We ran r2SCAN on Sb substituting for In (11-fold site) in Pd2In3 (P-3m1) (1 in 18) and found that its substitution energy is 0.50 eV.

When As_Mo (site 2 of 2) in Mo2 O9 Zn3 (#11) (1 in every 4 substituted) is calculated with HSE06 (remark: doubtful: it includes the strain energy of another functional's geometry), the substitution energy is 5.21 eV.

When Fe_Cr in Cr1 Ga1 Ta1 (#12) (1 in every 12 substituted) is calculated with r2SCAN+rVV10 (remark: doubtful), the substitution energy is -1.07 eV.

When Pt_Ir (11-fold site) in Ir3 Mg2 Ta2 (#166) (1 in every 12 substituted) is calculated with HSE06, the substitution energy is -0.14 eV.

When Cu_Mg in Hg3 Mg1 S4 (#215) (1 in every 4 substituted) is calculated with r2SCAN, the substitution energy is 3.13 eV.

We ran PET-OMAD-S (machine-learned potential) on Sn_Sb in C2 P1 Sb1 Sc4 (#187) (1 in every 4 substituted) and found that its substitution energy is 0.26 eV.

We ran PET-OMat-S (machine-learned potential) on Mo_W (site 1 of 3) in ditungsten trinitride (#8) (1 in every 12 substituted) and found that its substitution energy is -0.14 eV.

When Si_In in B4 In1 P5 (#44) (1 in every 5 substituted) is calculated with HSE06, the substitution energy is -0.29 eV.

When Li substituting for Na in NaAlPb2O6 (R3) (1 in 4) is calculated with SCAN+rVV10 (remark: doubtful: it includes the strain energy of another functional's geometry), the substitution energy is -0.53 eV.

When P_S (5-fold site) in Mn2 S4 Sn1 (#65) (1 in every 16 substituted) is calculated with r2SCAN, the substitution energy is 2.27 eV.

We ran r2SCAN on Li_Si in Ru2 Si1 (#62) (1 in every 8 substituted) and found that its substitution energy is 2.58 eV.

We ran r2SCAN+rVV10 on Ge_Ga in MAX-phase Ti2GaN (1 in every 8 substituted) and found that its substitution energy is -0.03 eV.

We ran r2SCAN+SOC on Sc_Hf (site 2 of 2) in C6 Hf3 Nb1 Ta2 (#164) (1 in every 9 substituted) (remark: doubtful: it includes the strain energy of another functional's geometry) and found that its substitution energy is 0.15 eV.

When Cl_S (site 7 of 10) in Mo1 Nb1 S10 Ta3 (#8) (1 in every 30 substituted) is calculated with HSE06+D3(BJ) (remark: doubtful: the cell isn't fully relaxed), the substitution energy is -0.56 eV.

When Na_Si in dizirconium silicide (#140) (1 in every 8 substituted) is calculated with PET-OMAD-S (machine-learned potential), the substitution energy is 5.00 eV.

When Au_Cu in Ca4 Cu1 (#221) (1 in every 8 substituted) is calculated with PET-OMAD-S (machine-learned potential), the substitution energy is -1.52 eV.

We ran r2SCAN+SOC on Hf_Sc in Ni1 Ru1 Sc1 Zn1 (#216) (1 in every 8 substituted) (remark: doubtful: it includes the strain energy of another functional's geometry) and found that its substitution energy is -0.54 eV.

When Ga_Mg in Mg1 Pb3 S4 (#12) (1 in every 6 substituted) is calculated with r2SCAN, the substitution energy is 2.82 eV.

When Mo_W in Ba1 O12 W4 (#229) (1 in every 8 substituted) is calculated with PBEsol, the substitution energy is 0.73 eV.

We ran PBEsol on In_Pd (next to 6 Ag, 4 Pd and 2 Sn) in Ag2 Pd3 Sn1 (#10) (1 in every 12 substituted) and found that its substitution energy is 0.42 eV.

When P substituting for O (site 1 of 4) in Sr2GeO4 (P21/c) (1 in 16) is calculated with r2SCAN, the substitution energy is 5.76 eV.

When Au_Pt in Hf1 Pt1 Rh1 Zn1 (#119) (1 in every 8 substituted) is calculated with HSE06, the substitution energy is 1.54 eV.

We ran r2SCAN+rVV10 on Mn substituting for Pt (site 1 of 2) in Ba6Pt2PdAu (R3) (1 in 6) and found that its substitution energy is 2.88 eV.

We ran MACE-MPA-0 (machine-learned potential) on Li_Cu (site 2 of 2) in Cu2 In2 Ni1 Pd1 Zr2 (#115) (1 in every 8 substituted) and found that its substitution energy is -0.29 eV.